According to DFT-PBE, monoclinic lithium silver iodide (LiAg$_{3}$I$_{4}$) (C2/m) has a mean distance between the iodine site and the 6 closest atoms of 3.073 Å.